At the scalar-relativistic r²SCAN level, a neutral Cd atom interacting with a neutral Bi atom in vacuum (Φ = V/VC, with VC the bare-nucleus Coulomb repulsion, lowest electronic state found) (remark: not checked against measurements) shows a Coulomb screening function at an internuclear distance of 0.9 Å of 0.00855, a Coulomb screening function at an internuclear distance of 1 Å of 0.00608 and a Coulomb screening function at an internuclear distance of 1.1 Å of 0.00432.
According to scalar-relativistic r²SCAN, a neutral Kr atom interacting with a neutral Sr atom in vacuum (Φ = V/VC, with VC the bare-nucleus Coulomb repulsion, lowest electronic state found) (remark: not checked against measurements) has a Coulomb screening function at an internuclear distance of 0.3 Å of 0.132, a Coulomb screening function at an internuclear distance of 0.35 Å of 0.104, a Coulomb screening function at an internuclear distance of 0.4 Å of 0.0826, a Coulomb screening function at an internuclear distance of 0.45 Å of 0.0672, a Coulomb screening function at an internuclear distance of 0.5 Å of 0.0556 and a Coulomb screening function at an internuclear distance of 0.6 Å of 0.0359.
At the scalar-relativistic r²SCAN level, a neutral Mg atom interacting with a neutral As atom in vacuum (Φ = V/VC, with VC the bare-nucleus Coulomb repulsion, lowest electronic state found) (remark: not checked against measurements) shows a Coulomb screening function at an internuclear distance of 0.2 Å of 0.266, a Coulomb screening function at an internuclear distance of 0.25 Å of 0.210, a Coulomb screening function at an internuclear distance of 0.3 Å of 0.165, a Coulomb screening function at an internuclear distance of 0.35 Å of 0.130, a Coulomb screening function at an internuclear distance of 0.4 Å of 0.104 and a Coulomb screening function at an internuclear distance of 0.45 Å of 0.0847.
According to scalar-relativistic r²SCAN, a free pair of neutral sodium atoms (Φ = V/VC, with VC the bare-nucleus Coulomb repulsion, lowest electronic state found) (remark: not checked against measurements) has a Coulomb screening function at an internuclear distance of 0.35 Å of 0.170, a Coulomb screening function at an internuclear distance of 0.4 Å of 0.137, a Coulomb screening function at an internuclear distance of 0.45 Å of 0.113, a Coulomb screening function at an internuclear distance of 0.5 Å of 0.0939, a Coulomb screening function at an internuclear distance of 0.6 Å of 0.0698 and a Coulomb screening function at an internuclear distance of 0.7 Å of 0.0566.
According to scalar-relativistic r²SCAN, a neutral Fe atom interacting with a neutral Te atom in vacuum (Φ = V/VC, with VC the bare-nucleus Coulomb repulsion, lowest electronic state found) (remark: not checked against measurements) has a Coulomb screening function at an internuclear distance of 0.7 Å of 0.0232, a Coulomb screening function at an internuclear distance of 0.8 Å of 0.0163, a Coulomb screening function at an internuclear distance of 0.9 Å of 0.0117, a Coulomb screening function at an internuclear distance of 1 Å of 0.00833, a Coulomb screening function at an internuclear distance of 1.1 Å of 0.00579 and a Coulomb screening function at an internuclear distance of 1.2 Å of 0.00403.
At the scalar-relativistic r²SCAN level, an isolated pair of neutral Ni and La atoms (lowest electronic state found, the interaction energy over the bare nuclei's repulsion) (remark: not checked against measurements; r2SCAN's free La atom has a configuration that isn't the lowest in CCSD(T)) shows a Coulomb screening function at an internuclear distance of 1 Å of 0.00606, a Coulomb screening function at an internuclear distance of 1.1 Å of 0.00395, a Coulomb screening function at an internuclear distance of 1.2 Å of 0.00255, a Coulomb screening function at an internuclear distance of 1.3 Å of 0.00161, a Coulomb screening function at an internuclear distance of 1.4 Å of 0.000958 and a Coulomb screening function at an internuclear distance of 1.5 Å of 0.000506.
According to scalar-relativistic r²SCAN, a neutral Ti atom interacting with a neutral Br atom in vacuum (Φ = V/VC, with VC the bare-nucleus Coulomb repulsion, lowest electronic state found) (remark: not checked against measurements; r2SCAN's free Ti atom has a configuration that isn't the lowest in CCSD(T)) has a Coulomb screening function at an internuclear distance of 0.9 Å of 0.0152, a Coulomb screening function at an internuclear distance of 1 Å of 0.0108, a Coulomb screening function at an internuclear distance of 1.1 Å of 0.00773, a Coulomb screening function at an internuclear distance of 1.2 Å of 0.00556, a Coulomb screening function at an internuclear distance of 1.3 Å of 0.00391 and a Coulomb screening function at an internuclear distance of 1.4 Å of 0.00265.
At the scalar-relativistic r²SCAN level, a neutral C atom interacting with a neutral Ge atom in vacuum (Φ = V/VC, with VC the bare-nucleus Coulomb repulsion, lowest electronic state found) (remark: not checked against measurements) shows a Coulomb screening function at an internuclear distance of 0.9 Å of 0.0152, a Coulomb screening function at an internuclear distance of 1 Å of 0.0101, a Coulomb screening function at an internuclear distance of 1.1 Å of 0.00624, a Coulomb screening function at an internuclear distance of 1.2 Å of 0.00337, a Coulomb screening function at an internuclear distance of 1.3 Å of 0.00132 and a Coulomb screening function at an internuclear distance of 1.4 Å of -7.82e-05.
According to scalar-relativistic r²SCAN, an isolated pair of neutral H and I atoms (lowest electronic state found, the interaction energy over the bare nuclei's repulsion) (remark: not checked against measurements) has a Coulomb screening function at an internuclear distance of 0.25 Å of 0.229, a Coulomb screening function at an internuclear distance of 0.3 Å of 0.185, a Coulomb screening function at an internuclear distance of 0.35 Å of 0.149, a Coulomb screening function at an internuclear distance of 0.4 Å of 0.121, a Coulomb screening function at an internuclear distance of 0.45 Å of 0.0998 and a Coulomb screening function at an internuclear distance of 0.5 Å of 0.0832.
According to scalar-relativistic r²SCAN, a neutral K atom interacting with a neutral I atom in vacuum (Φ = V/VC, with VC the bare-nucleus Coulomb repulsion, lowest electronic state found) (remark: not checked against measurements) has a Coulomb screening function at an internuclear distance of 0.25 Å of 0.179, a Coulomb screening function at an internuclear distance of 0.3 Å of 0.141, a Coulomb screening function at an internuclear distance of 0.35 Å of 0.111, a Coulomb screening function at an internuclear distance of 0.4 Å of 0.0889, a Coulomb screening function at an internuclear distance of 0.45 Å of 0.0729 and a Coulomb screening function at an internuclear distance of 0.5 Å of 0.0609.
At the scalar-relativistic r²SCAN level, a neutral Mg atom interacting with a neutral Re atom in vacuum (Φ = V/VC, with VC the bare-nucleus Coulomb repulsion, lowest electronic state found) (remark: not checked against measurements; lacks spin-orbit coupling, which matters here) shows a Coulomb screening function at an internuclear distance of 0.9 Å of 0.0116, a Coulomb screening function at an internuclear distance of 1 Å of 0.00839, a Coulomb screening function at an internuclear distance of 1.1 Å of 0.00603, a Coulomb screening function at an internuclear distance of 1.2 Å of 0.00429, a Coulomb screening function at an internuclear distance of 1.3 Å of 0.00309 and a Coulomb screening function at an internuclear distance of 1.4 Å of 0.00227.
According to scalar-relativistic r²SCAN, a neutral Ca atom interacting with a neutral Rb atom in vacuum (Φ = V/VC, with VC the bare-nucleus Coulomb repulsion, lowest electronic state found) (remark: not checked against measurements) has a Coulomb screening function at an internuclear distance of 2 Å of 0.00110, a Coulomb screening function at an internuclear distance of 2.2 Å of 0.000719, a Coulomb screening function at an internuclear distance of 2.4 Å of 0.000494, a Coulomb screening function at an internuclear distance of 2.6 Å of 0.000352, a Coulomb screening function at an internuclear distance of 2.8 Å of 0.000252 and a Coulomb screening function at an internuclear distance of 3 Å of 0.000177.